Compound; Symmetry; System; Method; Remark; Surface energy σ [J/m²]
CaBa₄LiSi₈B₄O₂₈; Cm; (131̄) facet; r²SCAN; perhaps lowered by a distortion; 1.0